Computed values

compound  space group  system  method  mean outward shift of the defect site's first shell of neighbours [Å]  largest shift of a host atom [Å]
AlB₂P₃  P3m1  neutral phosphorus antisite on the boron site (PB) (site 2 of 2), 24-atom supercell  PBE  0.215  0.221
GeSi₃O₈  Cmmm  neutral silicon vacancy (VSi) (site 1 of 2), 24-atom supercell  PBEsol  0.115  0.161